{"formula": "AlN2Sc", "sg": "P3m1, no. 156", "case": "neutral interstitial Sc (Sc_i), simulation box of 36 atoms", "xc": "DFT-PBE", "calculated widest band gap in the vicinity of the Fermi level [eV]": 1.225, "calculated HOMO-LUMO energy gap ΔE_HL [eV]": 0.150}
{"formula": "Ga6P5As", "sg": "P3m1", "case": "neutral Ga-on-P antisite (site 3 of 5), 36-atom cell, from the pure elements", "xc": "DFT (LDA)", "remark": "doubtful", "E_form [eV]": 2.41}
{"formula": "Al3InSn4Sr4", "sg": "P3m1, no. 156", "xc": "DFT-r2SCAN", "volume [Å3/atom]": 29.5}
{"formula": "HfO4Sr2(010) surface", "sg": "Pbam, no. 55", "case": "5.2 Å thick film", "xc": "PBE0@PBE", "calculated smallest direct gap [eV]": 4.952}